First-principles data

Task: estimate the PET-OMAD-S (machine-learned potential) result for Zn3Se2Te [Cc].
Answer: cell volume per atom 24 Å³ per atom

Q: What does LDA give for a Br atom occupying a Se lattice site (Br_Se) in SnSe [I4/mmm] (substitution level 1/18)?
A: The calculated energy separation between the highest filled and lowest empty states is 0.000 eV.

Task: estimate the r2SCAN result for the CoGaGe (110) surface [F4̄3m] (11.8 Å slab).
Answer: electronic DOS in a window of about ±0.2 eV centered on the Fermi energy 0.640 states/eV per atom

Task: estimate the r2SCAN result for the L10 PtHg (110) surface (4.2 Å slab).
Answer: electron work function 4.9 eV

Task: estimate the PET-OMAD-S (machine-learned potential) result for CuGaSn [R3̄m].
Answer: G_Hill 15.55 GPa, E_VRH 43.50 GPa, C11 91.44 GPa, C12 61.61 GPa, C13 62.58 GPa and C33 86.98 GPa

Task: estimate the HSE06 result for the (010) surface of Ag2Cu2TeO6 [C2/m] (8.8 Å film) (remark: not the ground state).
Answer: E_vac − E_VBM 5.9 eV

Q: What does r2SCAN give for a neutral Ba vacancy (next to 6 Au, 1 Ba and 6 Ge) in Ba4Au5Ge3 [Cm] (36-atom cell, from the pure elements)?
A: The E_form is 3.1 eV.

Task: estimate the HSE06 result for a neutral Au vacancy (11-fold site) in Au7Ag2In2 [C2/m] (33-atom cell).
Answer: electronic DOS in a window of about ±0.4 eV centered on the Fermi energy 0.265 states/eV per atom

Q: What does HISS give for PdNi5 [P-6m2]?
A: The calculated band gap is 0.0 eV.

Task: estimate the HSE06 result for a neutral Zr vacancy (site 2 of 2) in Zr3Cr2N5 [C2/m] (30-atom cell, from the pure elements) (remark: doubtful: it includes the strain energy of another functional's geometry).
Answer: E_form 2.0 eV

Task: estimate the PBEsol result for a neutral Zn-site vacancy (V_Zn) in YNiCuZn [R3m] (32-atom cell, chemical potentials of the pure elements).
Answer: E_form 1.9 eV

Task: estimate the rVV10 result for a Te atom occupying an I lattice site (Te_I) in Na₂TcI₆ [R3̄] (substitution level 1/24).
Answer: substitution energy E_sub 1.0 eV